With GGA-PBEsol, we obtain for polar orthorhombic (Pca21) HfO2 with N on 1.56% of the anion sites and F on 1.56% of the anion sites (stress-free, Hf32O62NF cell, uniform polarization reversal with oxygen crossing the cation planes, through Pbcm) (remark: not checked against measurements) a switching barrier of 162.6 meV per formula unit, an energy of the reversed state relative to the start, with the dopants left in place of 3.2 meV per formula unit and a spontaneous polarization (half the charge switched along c) of 67.0 μC/cm². With r²SCAN, we obtain for polar Pca2₁ HfO2 with cation-site La and anion-site H fractions of 3.12% and 1.56% respectively (stress-free, one quasi-random Hf31LaO63H cell, uniform polarization reversal with oxygen crossing the cation planes, through Pbcm) (remark: not checked against measurements) a switching barrier of 177.0 meV per formula unit, an energy of the reversed state relative to the start, with the dopants left in place of -0.1 meV per formula unit and a spontaneous polarization (half the charge switched along c) of 68.6 μC/cm². With LDA, we obtain for polar o-phase HfO2 (Pca21, No. 29) with anion-site fractions of 1.56% N and 1.56% H (stress-free, Hf32O62NH cell, lowest unconstrained path found for polarization reversal in 32 formula units) (remark: not checked against measurements) a switching barrier of 54.2 meV per formula unit. Calculations on polar orthorhombic (Pca21) Hf0.5Zr0.5O2 with Al on 6.25% of the cation sites and compensating vacancies on 1.56% of the O sites ((001) film at +1% biaxial strain, one quasi-random Hf15Zr15Al2O63 cell, uniform polarization reversal through the tetragonal structure) with LDA (remark: not checked against measurements; the tetragonal structure is distorted) yield a switching barrier of 46.3 meV per formula unit, an energy of the reversed state relative to the start, with the dopants left in place of 35.1 meV per formula unit and a spontaneous polarization (half the charge switched along c) of 44.2 μC/cm². Calculations on ZrO2:(Mg,Ta) in the polar Pca2₁ phase, on 6.25% and 12.5% of cation sites respectively (stress-free, one quasi-random Zr26Ta4Mg2O64 cell, lowest unconstrained path found for polarization reversal in 32 formula units) with LDA (remark: not checked against measurements) yield a switching barrier of 24.2 meV per formula unit. Calculations on wurtzite AlN with Zr on 6.25% of the cation sites and compensating vacancies on 2.08% of the cation sites ((0001) film at +3% biaxial strain, one quasi-random Al44Zr3N48 cell, lowest unconstrained path found for polarization reversal in 48 formula units) with LDA (remark: not checked against measurements) yield a switching barrier of 56.8 meV per formula unit. With r²SCAN, we obtain for polar orthorhombic (Pca21) Hf0.25Zr0.75O2 with Ti on 6.25% of the cation sites (stress-free, one quasi-random Zr23Hf7Ti2O64 cell, lowest unconstrained path found for polarization reversal in 32 formula units) (remark: not checked against measurements; may be too low; the saddle is unconfirmed) a switching barrier of 33.2 meV per formula unit. With HSE06 on r2SCAN+rVV10 geometries, we obtain for Pca2₁ Hf0.25Zr0.75O2 with 6.25% Ca on cation sites, compensated by vacancies on 3.12% of O sites (stress-free, one quasi-random Zr23Hf7Ca2O62 cell, lowest unconstrained path found for polarization reversal in 32 formula units) (remark: not checked against measurements) a switching barrier of 37.0 meV per formula unit. Calculations on wurtzite AlN co-doped with Zn (16.7% of cation sites) and Si (16.7% of cation sites) ((0001) film at +3% biaxial strain, one quasi-random Al32Zn8Si8N48 cell, uniform polarization reversal through the layered hexagonal structure) with r²SCAN (remark: not checked against measurements) yield a switching barrier of 328.2 meV per formula unit, an energy of the reversed state relative to the start, with the dopants left in place of -0.1 meV per formula unit and a spontaneous polarization (half the charge switched along c) of 125.2 μC/cm². Calculations on wurtzite AlN co-doped with Mg (8.33% of cation sites) and Zr (8.33% of cation sites) ((0001) film at -3% biaxial strain, one quasi-random Al40Mg4Zr4N48 cell, lowest unconstrained path found for polarization reversal in 48 formula units) with r2SCAN+rVV10 (remark: not checked against measurements) yield a switching barrier of 90.6 meV per formula unit. Calculations on wurtzite AlN co-doped with Ca (16.7% of cation sites) and Zr (16.7% of cation sites) ((0001) film at 0% biaxial strain, one quasi-random Al32Ca8Zr8N48 cell, uniform polarization reversal through the layered hexagonal structure) with LDA (remark: not checked against measurements) yield a switching barrier of 264.2 meV per formula unit, an energy of the reversed state relative to the start, with the dopants left in place of -17.5 meV per formula unit and a spontaneous polarization (half the charge switched along c) of 110.8 μC/cm². Calculations on orthorhombic Pca2₁ ZrO2 ((011) film at -2% biaxial strain, uniform polarization reversal with the polar and spacer layers swapping roles) with r²SCAN (remark: not checked against measurements) yield a switching barrier of 34.5 meV per formula unit and a spontaneous polarization (half the charge switched along c) of 56.3 μC/cm².